DFT results

* Al<sub>2</sub>STe<sub>2</sub> (Imm2, no. 44): DFT-r2SCAN bulk modulus 26 GPa
* Ba<sub>3</sub>SiS (Imma, no. 74): MACE-MPA-0+D3(BJ) (machine-learned potential) bulk modulus 32 GPa
* PbGe<sub>4</sub>S<sub>2</sub>Te<sub>3</sub> (Cm, no. 8): SevenNet-l3i5 (machine-learned potential) bulk modulus 28 GPa
* intermetallic Ag<sub>2</sub>AuIn (P4/mmm, no. 123): PET-OMat-S (machine-learned potential) bulk modulus 85 GPa
* rubidium cobalt gallium fluoride (RbCoGaF<sub>6</sub>) (P-31m, no. 162): MACE-MPA-0 (machine-learned potential) bulk modulus 27 GPa
* Be2Si2BiAs3 (C2): SevenNet-l3i5 (machine-learned potential) bulk modulus 61 GPa
* intermetallic V<sub>2</sub>AuAl (I4/mmm, no. 139), on the lattice of Ta2AuAl: DFT-r2SCAN bulk modulus 83 GPa
* cesium rhodium selenide (CsRhSe<sub>2</sub>) (R-3m, no. 166): MACE-MPA-0 (machine-learned potential) bulk modulus 45 GPa
* Pt5NiSb (P4/mmm): PET-OMat-S (machine-learned potential) bulk modulus 185 GPa
* In<sub>2</sub>TeS<sub>4</sub> (C2/m, no. 12): rev-vdW-DF2 bulk modulus 20 GPa
* intermetallic Ru<sub>5</sub>Au (P4/mmm, no. 123): PET-OMat-S (machine-learned potential) bulk modulus 242 GPa
* thallium iridium sulfide (TlIrS<sub>2</sub>) (P6<sub>3</sub>/mmc, no. 194): HISS bulk modulus 84 GPa